Simulation summary

Task: estimate the r²SCAN+rVV10 result for polar orthorhombic (Pca21) ZrO2 with Y on 6.25% of the cation sites and compensating vacancies on 1.56% of the O sites (stress-free, one quasi-random Zr30Y2O63 cell, uniform polarization reversal through the tetragonal structure).
Answer: P$_{sp}$ (half the switching charge along c) 48.0 μC/cm², mean distance moved by the anions relative to the cations 0.528 angstrom and effective anion charge averaged over the switching path -1.97 e

Q: What does r²SCAN+rVV10 give for gadolinium-doped wurtzite Al$_{0.83}$Sc$_{0.17}$N (4.17% of cation sites) (cell relaxed to zero stress, single Al$_{38}$Sc$_8$Gd$_2$N$_{48}$ SQS, all units switched together via the layered hexagonal phase)?
A: The P$_{sp}$ (half the switching charge along c) is 120.8 μC/cm², the mean distance moved by the anions relative to the cations is 1.138 angstrom and the effective anion charge averaged over the switching path is -2.98 e.

Q: What does LDA give for gallium-doped wurtzite Al$_{0.75}$Sc$_{0.25}$N (16.7% of cation sites) (uniform switching path through layered-hexagonal, (0001) film, ε$_{biax}$ = 0%, one quasirandom Al$_{28}$Sc$_{12}$Ga$_8$N$_{48}$ cell)?
A: The P$_{sp}$ (half the switching charge along c) is 119.8 μC/cm².

Q: What does PBEsol give for wurtzite AlN with Sc on 41.7% of the cation sites ((0001) film at -2% biaxial strain, one quasi-random Al28Sc20N48 cell, uniform polarization reversal through the layered hexagonal structure)?
A: The P$_{sp}$ (half the switching charge along c) is 114.7 μC/cm².